Simulation summary

* MgCd₂SSe₂(010) surface (space group Cmc2₁), 10.9 Å film: HISS calculated band gap 3.02 eV